Calculated properties

formula; space group; theory; volume-normalized absorption cross section of a small nanosphere in water (400–700 nm) [μm²/μm³]; volume-normalized absorption cross section of a small nanosphere in water (700–1350 nm) [μm²/μm³]
tetragonal Ca2 Ga4 Ir3 Rh1; P4̄m2, #115; r2SCAN; 17; 5.0
orthorhombic Cu2 Ir1 S4; Imma, #74; r2SCAN; 17; 11